First-principles data

DFT (LDA) gives Pb3ZrHf2O9 (No. 6) an atomic volume of 13.9 Å³/atom.

BLYP predicts that W3Si (No. 133) (remark: doubtful: it includes the strain energy of another functional's geometry) has an enthalpy of formation of 0.11 eV atom⁻¹.

TPSS gives NiPtSe2 (No. 164) a near-Fermi-level density of states (DOS, window half-width ≈ 0.2 eV) of 0.661 states/eV per atom and an average Fermi velocity of 4.062 10⁵ m/s.

SevenNet-l3i5 (machine-learned potential) gives In4AlSbAs4 (No. 8) (remark: without LO-TO splitting) a highest phonon wavenumber at q = 0 (without LO–TO splitting) of 332 1/cm.

GW (G0W0@PBE) gives K2ClBr (R-3m) (+1% biaxial strain in the (0001) plane) a calculated minimum direct band gap of 7.290 eV.

DFT (LDA) gives Hg2SeTe (No. 115) (uniaxial strain ∥ [001]: -4.5%) a strain energy of 3.706 meV/atom and a σ (uniaxial, tension positive) of -0.837 GPa.

DFT (LDA) predicts that Sn3Ge4C (No. 156) (biaxially strained by -2.25% in the (10-10) plane, cell otherwise fixed) (remark: doubtful) has a near-Fermi-level density of states (DOS, window half-width ≈ 0.2 eV) of 0.089 states/eV per atom.

DFT-PBEsol gives BaFe2HfO6 (P4/mmm) (on the lattice of BaAl2HfO6) a magnetic moment of 0.40 μB/atom.